First-principles data

Within r2SCAN+D4, ThTe2 (thorium ditelluride) in #62 is found to have a shear modulus G of 25 GPa and a Young's modulus of 66 GPa.